Computed values

When the (11-20) surface of InAl3N2As2 (P3m1) (7.3 Å film) is calculated with GGA-PBEsol, the avg. NN distance r_NN is 2.086 Å, the distance between the top and bottom atomic planes of the slab is 6.663 Å and the minimum atomic pair distance r_min is 1.801 Å.

When the Sc2Sb (101) surface (No. 129) (slab thickness = 11.0 Å) is calculated with SOGGA, the electron work function is 2.70 eV.

We ran BLYP on the WCrB (100) surface (No. 71) (slab thickness = 9.1 Å) and found that its density of states within about 0.2 eV of the Fermi energy is 0.675 states/eV per atom.

We ran WC on the TaPt (110) surface (No. 123) (slab thickness = 17.8 Å) and found that its calculated bandgap energy is 0.00 eV. Measurements on bulk TaPt (phase not stated) find a band gap of 0 eV (a metal, no gap).

When the HfPd2In (110) surface (No. 123) (slab thickness = 4.7 Å) is calculated with HSE (remark: doubtful), the density of states within about 0.2 eV of the Fermi energy is 0.636 states/eV per atom.

We ran PBE0 on Hg(Ge) in SnGe3Te4 (No. 160) (1 in every 12 substituted) (remark: doubtful) and found that its calculated maximum gap around the Fermi energy is 0.773 eV and its calculated HOMO-LUMO gap is 0.773 eV.

We ran HSE on a (100) film of ZrCoBC (slab thickness of about 10 Å, surface indexed in the ordered cell) and found that its electron work function is 4.35 eV.

We ran r²SCAN+D3(BJ) on ZrI3 (zirconium triiodide) (No. 162) and found that its a-axis lattice constant is 7.351 Å and its c-axis lattice parameter is 6.538 Å.

When Sn(In) (next to 1 N) in In3AlN2As2 (No. 8) (1 in every 12 substituted) is calculated with r²SCAN+rVV10, the density of states within about 0.4 eV of the Fermi energy is 0.105 states/eV per atom.

We ran r²SCAN on neutral V(Cu) (site 1 of 3) in YZr2Cu9 (No. 166) (36-atom cell, chemical potentials of the pure elements) and found that its energy of formation is 2.00 eV.

When PdNb2TeSe5 (Cm) is calculated with r²SCAN+rVV10, the density of states within about 0.4 eV of the Fermi energy is 0.184 states/eV per atom and the energy of mixing ΔE_mix (reference states: PdNb2Se6 and PdNb2Te6, both in space group C2/m) is -4.472 meV per atom.

When Nb3MoAl2C2 (No. 156) is calculated with HSE (remark: doubtful: it includes the strain energy of another functional's geometry), the formation energy from the elements is -0.55 eV/atom.